Calculated properties

formula & symmetry & case & theory & calculated minimum vertical band gap [eV] \\
\hline
SrLu2O4 & Fd-3m & keeping the CaLu2O4 lattice & DFT-HSE06 & 5.463 \\